compound & space group & theory & theoretical energy gap [eV] \\
\hline
SrMn$_2$O$_4$ & C222$_1$ & r²SCAN+U+rVV10 & 1.4 \\
Ba2BiScO6 & Fm-3m & HSE06 & 3.5 \\